Simulation summary

Eu2GeSnZn2 (P-6m2)
functional: r2SCAN meta-GGA
remark: doubtful: it relaxed to a cell whose proportions differ from the given one's by over 8%; without LO-TO splitting
top zone-centre optical mode: 226 cm-1

Ni4Pd (C2/m)
functional: EAM (force field)
remark: without LO-TO splitting
top zone-centre optical mode: 279 cm-1

Co2AuSn (P4/mmm), +2% biaxial strain in the (100) plane
functional: DFT (PBEsol)
remark: without LO-TO splitting
top zone-centre optical mode: 228 cm-1

F2O6P2Si (P-3)
functional: SevenNet-0+D3(BJ) (machine-learned potential)
remark: without LO-TO splitting
top zone-centre optical mode: 1103 cm-1

AgMg2Ni (Fm-3m)
functional: HSE12s
remark: without LO-TO splitting
top zone-centre optical mode: 272 cm-1

As5B6N (Pmm2)
functional: DFT (PBEsol)
remark: without LO-TO splitting
top zone-centre optical mode: 902 cm-1

AlAs3Ni12 (P4/mmm)
functional: DFT (PBEsol)
remark: without LO-TO splitting
top zone-centre optical mode: 340 cm-1

AsAu5V (P4/mmm)
functional: PET-OMat-S (machine-learned potential)
remark: not the ground state; without LO-TO splitting
top zone-centre optical mode: 161 cm-1

AuMo4 (Fmmm)
functional: EAM (force field)
remark: without LO-TO splitting
top zone-centre optical mode: 275 cm-1

GeK2MgS4 (I-42m)
functional: r2SCAN meta-GGA
remark: without LO-TO splitting
top zone-centre optical mode: 404 cm-1

Li2MgS2Se2Si (C2)
functional: PET-MAD-S 1.6 (machine-learned potential)
remark: without LO-TO splitting
top zone-centre optical mode: 506 cm-1

Na2PRb (Pmmn)
functional: PET-OMat-S (machine-learned potential)
remark: without LO-TO splitting
top zone-centre optical mode: 216 cm-1

MoS3SeW, 2D sheet, uniaxial strain of +2% in the sheet plane, transverse to the shortest primitive vector, no Poisson relaxation
functional: Stillinger-Weber (force field)
remark: without LO-TO splitting
top zone-centre optical mode: 489 cm-1

Au2Nb3V (P1)
functional: PET-MAD-S 1.6 (machine-learned potential)
remark: without LO-TO splitting
top zone-centre optical mode: 236 cm-1

C8H28F10N4O2Ti2 (P21/c), at 2.5 GPa
functional: r2SCAN meta-GGA
remark: not the ground state; without LO-TO splitting
top zone-centre optical mode: 3561 cm-1

AuCu2GaS4 (I-42m)
functional: PET-OMat-S (machine-learned potential)
remark: without LO-TO splitting
top zone-centre optical mode: 328 cm-1

GaIn4Sb5 (I-4)
functional: SevenNet-l3i5+D3(BJ) (machine-learned potential)
remark: without LO-TO splitting
top zone-centre optical mode: 195 cm-1

AlTa4W5 (P4/mmm)
functional: DFT (PBEsol)
remark: without LO-TO splitting
top zone-centre optical mode: 347 cm-1

PbS8SrW2 (I-4)
functional: PET-MAD-S 1.6 (machine-learned potential)
remark: without LO-TO splitting
top zone-centre optical mode: 474 cm-1

C2H4O2SSe (Pc), at 3 GPa
functional: rVV10
remark: without LO-TO splitting
top zone-centre optical mode: 3140 cm-1

BCa2FO3 (R-3c)
functional: DFT (PBEsol)
remark: without LO-TO splitting
top zone-centre optical mode: 1214 cm-1

Mg4S5Zn (R-3m)
functional: PET-MAD-S 1.6 (machine-learned potential)
remark: without LO-TO splitting
top zone-centre optical mode: 405 cm-1

Bi2S2Te (I4/mmm)
functional: SevenNet-0 (machine-learned potential)
remark: without LO-TO splitting
top zone-centre optical mode: 289 cm-1

Ba2CrNbO6 (Fm-3m)
functional: WC
remark: not the ground state; without LO-TO splitting
top zone-centre optical mode: 741 cm-1